{"compound": "ScCrO₃", "space_group": "R3̄", "system": "ion: Cu, by: interstitial, directions: 1", "method": "r2SCAN (on a learned potential's structures, which DFT didn't relax again where its forces were small, with any size correction from that potential's own relaxations)", "migration barrier for interstitial Cu along the easiest path [eV]": 1.452}
{"compound": "La₆BiS₄", "space_group": "Cmcm", "method": "r2SCAN+rVV10", "computed band gap [eV]": 0.0}
{"compound": "Nb₁₈Ga₁₁Sb", "space_group": "C2", "method": "DFT-r2SCAN", "volume [Å³/atom]": 17}
{"compound": "Rb₂Pb₂O₃", "space_group": "I2₁3", "method": "r2SCAN with spin-orbit coupling", "share of Rashba's pattern in the conduction edge's spins in r2SCAN [%]": 0.00, "share of the conduction edge's spins on one axis in r2SCAN [%]": 33, "overall share of the conduction edge's spins on one axis in r2SCAN [%]": 33, "valley splitting of the valence edge in r2SCAN [meV]": 0.000}
{"compound": "RaCa₂O₃", "space_group": "P3̄m1", "method": "DFT-r2SCAN", "volume [Å³/atom]": 17}
{"compound": "CsLaCdS₃", "space_group": "Cmcm", "method": "r2SCAN+rVV10", "shear modulus [GPa]": 16, "Young's modulus [GPa]": 40}
{"compound": "MnSc7V8O32", "space_group": "P1", "method": "DFT-r2SCAN", "shear modulus [GPa]": 45, "Young's modulus [GPa]": 122}
{"compound": "K₄CdAs₂", "space_group": "R3̄m", "system": "(0001) face", "method": "HSE06, as a correction to r2SCAN", "electron affinity by HSE06 [eV]": 1.75, "ionisation energy by HSE06 at the most stable face [eV]": 2.95}
{"compound": "MoCoP2", "space_group": "P63/mmc", "system": "(10-14) surface, no spin", "method": "DFT-r2SCAN", "surface energy [J/m2]": 1.8}
{"compound": "beta-Si₃N₄", "system": "Be interstitial defect (Beᵢ)", "method": "the study of a defect (r2SCAN, against HSE06's band edges)", "defect's formation energy in mid-gap, under the growth that favours it [eV]": 5.40, "interstitial's formation energy in mid-gap, from its element [eV]": 4.29}
{"compound": "BaRh₆B₄", "space_group": "P6/mmm", "system": "(112̄0) face", "method": "DFT-r2SCAN", "work function [eV]": 3.6}
{"compound": "Hf₇SiO₁₆", "space_group": "P1", "method": "DFT-HSE06", "computed band gap [eV]": 6.1}